DFT results

Crystal	Case	Functional	Remark	Energy of the initial state relative to the neutral passivated site alone [eV]
N dangling bond bonded to two Si, close to the interface of Si3N4 on polar GaN faces	3.3 Å into the amorphous Si3N4 from interface 2, the N face, (000-1), of GaN against Si3N4, total charge 0, reaction: N-H → bare N + H on a nearby anion	HISS	one path at one site in one model; the reactants have a lower arrangement; not checked against measurements	0.33